At the PBEsol on HSE06 geometries level, the P–Sb complex (PGe–SbSi) in zinc blende SiGe (an ordered alloy, charge +1, spin 1/2, about C3v symmetry, nucleus: Si with 4 Ge at 2.38 to 2.40 Å, 6.44 Å from the atom with the most spin, mean of 3 alike) shows a net unpaired spin inside the atomic Voronoi polyhedron of 0.020 electrons.
According to LC-ωPBE-D3(BJ)/SMD//B3LYP-D4, the aqueous cleavage of the Si-Si bond of SiH(OH)2-SiH3 (a cluster model of silicon) by HF2⁻ with NH4⁺ (3 further explicit waters, etchant at 1 mol/L, its parts already together, associative path) (remark: this method missed its lab check; in ωB97M-V/SMD it lies below a neighboring minimum, so is no barrier from that side) has a ΔG(separated reactants → TS3) at 25 °C with 3 H transfers in TS3 of 54.0 kJ mol⁻¹.
At the ωB97M-V/C-PCM//B3LYP-D4 level, GeH3-SiH3 + NH4⁺/F⁻ (aqueous Ge–Si cleavage, SiGe cluster model) (3 extra explicit H2O, [preassociated etchant] = 1 M, direct route, no adduct) (remark: this method missed its lab check) shows a free energy of the pre-reaction complex with respect to the isolated reactants at 25 °C of 42.6 kJ mol⁻¹, a ΔG(INT1) relative to the separated reactants, bond broken with a new group on the center, 25 °C of 162.8 kJ mol⁻¹, a free energy of intermediate 2, with the bond cleaved and a new group on the centre, relative to the isolated reactants at 25 °C of 161.7 kJ mol⁻¹ and a Gibbs free energy change from the separated reactants to the product complex at 25 °C of 45.4 kJ mol⁻¹.
According to DD-r²SCAN, the N–vacancy complex (NO–VO) in monoclinic hafnium oxide (No. 14) (O sites: CN = 3 to Hf, d_avg = 2.08 Å, and CN = 3 to Hf, d_avg = 2.08 Å, M = 1 μB (q = +2), 0 μB (q = +1), metastable at q = +1) (remark: one charge is never the lowest (negative U); such values missed their lab check) has a PL band width W(0 K) for electron capture by the +2 state of 0.53 eV.
At the PBEsol level, Ga diffusion along the Rh(111)/Ti-terminated TiN(111) coincidence interface (surface cell ratio 16:13, misorientation 13.9°, ε1 = -0.4% and ε2 = -0.4% in TiN) (remark: the same calculation in r2SCAN missed its lab check; an idealized interface; metastable, as the host can rebuild around the defect) shows an energy barrier for migration along [-101] of the pair formed by Ga on a Rh site and a Rh vacancy of 2.00 eV and an energy barrier for migration along [1-21] of the pair formed by Ga on a Rh site and a Rh vacancy of 2.00 eV.
At the r²SCAN level, an O atom (bonded to 3 In and 1 Zn; 3.99 Å from the defect) at interstitial H (charge -1; as H on metal; nearest metals In at 1.9 Å, In at 2.0 Å, In at 2.6 Å, In at 3.2 Å and In at 3.5 Å) in amorphous indium-zinc oxide (1:1 In:Zn) (remark: such values missed their lab check; a learned potential made the glass; usually not the lowest form at this charge) shows a ¹⁷O QCC (C_Q) of -2.45 MHz and an electric field gradient asymmetry parameter of 0.21.
At the HISS level, a Pt substitutional on Ti (PtTi) in rutile (titanium dioxide) (spin-polarized, total moment 2 μB at charge state +2 and 1 μB at charge state +1) (remark: the spin is unsure; depends on the cell's size; such values missed their lab check) shows a classical (Franck-Condon) emission energy for radiative electron capture at charge +2 of 2.07 eV.
At the r²SCAN+rVV10 level, the band of the antisymmetric W-F stretch of F bonded to Mo and W (2 modes per cell) at the reacting site after the step WF5* → WF4* + F* (earlier: WF6 dissociates at its bond to F) on adsorbate-free Mo(110) (computational cell 1.1 nm² in area) (remark: such values missed their lab check in r2SCAN+rVV10; other bonds also changed, which the equation doesn't show; the product may have lower forms) shows an ω_harm (lowest mode of the band) of 490 1/cm and an upper end of the band's harmonic frequency range of 521 1/cm.
At the ωB97M-V/SMD//B3LYP-D4 with no outer waters and a literature proton hydration energy level, the aqueous equilibrium [CeF3(H2O)4] ⇌ [CeF3(OH)(H2O)2]⁻ + H2O + H⁺ (remark: this method missed its lab check; the method's mean absolute error on like measurements is 4.1 log units) shows a −log Ka at 25 °C of 13.3 and a ΔrG⦵(25 °C) of 76.1 kJ mol⁻¹.
At the HSE06 (partly with r²SCAN force constants) + T-matrix and Boltzmann transport level, a Bi substitutional on As (BiAs) in InAs (indium arsenide) (uncharged defects, concentration 1×10^20 cm^-3) (remark: the same calculation in r2SCAN missed its lab check) shows a relative decrease in lattice thermal conductivity κL at room temperature of 45 % and an additional thermal resistivity at room temperature of 31 m K/kW.
According to PBEsol, the band of the O-H stretch of hydrogen-bonded OH bonded to Si (one mode per cell) at the reacting site before the step O-MoOCl3* + NH3 → O-MoOCl2(NH2)* + HCl (earlier: MoOCl4 binds at O-H and loses Cl as HCl) on alpha-cristobalite SiO2 (101) surface carrying 4.9 × 10¹⁴ single silanols/cm² (computational cell 1.6 nm² in area) has a d_avg of the bonds involved in the stretching mode of 0.985 Å.
According to DD-PBE0 on HSE06 geometries, Al on Ga's site next to Zn on Ga's site in wurtzite GaN (P63mc) (charge 0, spin 1/2, about C1 symmetry, nucleus: Ga with 4 N at 1.95 Å, 5.04 Å from the atom with the most spin) (remark: the isotropic part lacks core polarization) has an isotropic hyperfine parameter a(⁶⁹Ga) of -18.1 MHz and a ⁶⁹Ga anisotropic hyperfine parameter b (A∥ = a + 2b) of 2.99 MHz.
According to rev-vdW-DF2, the reaction Hf(N(CH3)2)Cp(NH)* → HfCp(NH)* + N(CH3)2* on Hf/N-terminated HfN(100) (remark: this method missed its lab check) has an Ea from the adsorbed reactant of 1.38 eV.
At the HSE06 level, a Ga vacancy near the interface of SiO2 on GaN(1-100) (6.3 Å into the GaN from interface 1, at a site bonded to 4 N) (remark: one site in one model; a metastable level; the defect moves or rebonds away from this site; a broken-symmetry spin state; this method missed its lab check; includes rebonding) shows a defect transition level above the valence band of GaN for charge +2 → +1, without lattice relaxation after the transition of 1.94 eV, a reorganization energy in the final charge state, q = +2 → +1 of 0.97 eV and a ΔQ (+2/+1) of 12.3 amu^½ Å.
According to PBEsol on HSE06 geometries, Tc on Zr's site in monoclinic ZrO2 (P21/c) (charge +1, spin 1, about C1 symmetry) has a combined contribution of all oxygen atoms to the net spin magnetisation of 0.50 electrons, a combined contribution of all technetium atoms to the net spin magnetisation of 1.45 electrons and a combined contribution of all zirconium atoms to the net spin magnetisation of 0.06 electrons.
According to r²SCAN, the Cl–vacancy complex (ClO–VAl) in α-alumina (lowest-energy configuration for each charge state) (remark: the spin is unsure; not checked against measurements) has a lowest principal elastic dipole moment at charge 0 (positive sign: defect expands the lattice) of 6.6 eV, a median of the three elastic dipole tensor eigenvalues for the defect with charge 0 (positive when the crystal tends to expand) of 7.4 eV and a maximum eigenvalue of the elastic dipole tensor Pij for q = 0 (positive = expansive) of 26.8 eV.
At the DD-r²SCAN level, a Ga substitutional on P (GaP) in InP (indium phosphide) (lowest-energy configuration for each charge state) shows a lowest principal elastic dipole moment at charge -1 and EF = Ev (positive sign: defect expands the lattice) of 0.2 eV, a middle eigenvalue of the elastic dipole tensor, charge state -1, EF at the valence band maximum (positive for lattice expansion) of 6.2 eV and a largest principal value of the elastic dipole tensor in charge state -1 with the Fermi level at the VBM (positive for lattice expansion) of 6.2 eV.
At the r²SCAN+rVV10 level, the etch step *OH + *OH → *O + H2O(g) (H2O forming from OH and a neighbouring OH; once the site has reacted with 2 HBr) on bare hexagonal La2O3(0001) (1.20 nm² cell) (remark: not checked against measurements; the initial surface may have a lower form; the product is barely a minimum) shows a backward barrier from the surface-bound products of 0.01 eV.
At the r²SCAN level, a suspended 0.59 nm diameter [100]-oriented nanowire of AuAl2 (purple plague) (No. 225) (periodic Al6Au3 cell of 9 atoms, current parallel to the wire, at 300 K) (remark: not checked against measurements; partly reconstructed from the ideal cut; magnetic here, unlike the bulk, perhaps spuriously; another spin state competes; very sensitive to the Fermi level) shows a conductance in the ballistic limit of 1.60 G₀, an area-normalized ballistic conductance of 0.459 ×10¹⁵ S/m², a ratio of ballistic conductance per cross-sectional area to that of the bulk of 0.626, a bulk-normalized conductivity (CRTA, same τ as bulk) of 0.456 and a majority-spin fraction of the ballistic conductance of 43 %.
At the r²SCAN level, an O atom (neighbours Ga at 1.87 Å (which has 4 O), Ga at 1.92 Å (4 O), In at 2.13 Å (4 O); 4.08 Å from the defect) at an O vacancy holding one H (charge 0; as H on metal; the missing O was bonded to 4 In; nearest metals In at 2.0 Å, In at 2.3 Å, In at 2.4 Å, Ga at 3.4 Å and Ga at 3.6 Å) in amorphous In-Ga oxide (In:Ga = 1:2) (remark: not checked against measurements; a learned potential made the glass; it may ionize in a larger cell; this form is never the stable one in HSE06) shows a ¹⁷O isotropic hyperfine coupling constant of -136 MHz, a principal ¹⁷O HFCC (smallest in magnitude) of -131 MHz, a principal value of A(¹⁷O) with the second-largest magnitude of -132 MHz and a largest-magnitude principal value of the ¹⁷O hyperfine tensor of -146 MHz.
According to r²SCAN on r²SCAN+rVV10 geometries, a surface Zn atom (bonded to 3 O, and to Cl of the adsorbate; 1.4 Å below the adsorbate-free surface's top heavy atom; Zn-O 1.92 to 1.96 Å, Zn-adsorbate Cl 2.41 Å) beside intact adsorbed HfCl4 on hydroxylated wurtzite ZnO(0001) (5.6 bridging OH/nm²) (θ = 0.92 nm⁻²) (remark: the slab has an unscreened polarization field; a bond of the surface opens) has a net Bader charge of the zinc atom in the ground state of 1.25 e and a QTAIM charge of Zn in the presence of the core hole, including the hole's charge of 1.83 e.
According to LAK on r²SCAN geometries, a Ga atom (bonded to 4 O; 3.87 Å from the defect) at an O vacancy holding two H (charge 0; as two H on metals; the missing O was bonded to 3 Ga; nearest metals Ga at 1.9 Å, Ga at 2.0 Å, Ga at 2.1 Å, Ga at 3.7 Å and Ga at 3.9 Å) in amorphous indium-gallium oxide (1:5 In:Ga) (remark: such values missed their lab check; a learned potential made the glass) has a C_Q (e²qQ/h) of ⁷¹Ga of 23.9 MHz.
According to RPBE//r²SCAN+rVV10, the reaction ZrI3* + F* + SiI4(g) → ZrI4* + SiFI3(g) at the added Zr atom (originally bonded to 6 F) on β-ZrF4(100) with one additional formula unit of ZrF4 (periodic surface cell, 1.54 nm² in area) (remark: not checked against measurements) has a reaction energy for uptake of the ligand of 0.19 eV.
According to ωB97X-D3(BJ), the reactant complex of the gas-phase reaction MoCp2 + SiH3NHSiH3 → MoH(N(SiH3)2)Cp2 (triplet; second reactant: a molecular model of an imide bridge; surface modeled: silicon nitride) has a molar entropy at 298 K and 1 bar referenced to the isolated reactants of -147.8 J/(mol K), a Hirshfeld fragment charge (first reactant) of 0.07 e and a net unpaired spin population on the atoms from the first reactant of 1.97.